| Crystal | Symmetry | Case | Theory | Remark | CBM depth below vacuum [eV] |
|---|---|---|---|---|---|
| CuBi3O6 | P2/m | (110) surface, 12.6 Å film | r2SCAN+D4 | - | 4.8 |
| ordered PbS0.5Se0.5(100) surface | P4/nmm, no. 129 | 13.0-Å-thick slab | HSE06 | - | 3.3 |
| CsLaTe2 (cesium lanthanum telluride) | R-3m, no. 166 | (11-20) surface plane, 4.7-Å-thick slab | r2SCAN | - | 2.3 |
| Ge2Sb4STe7 | Pm, no. 6 | atomically thin sheet, 1-layer | rVV10 | doubtful | 5.3 |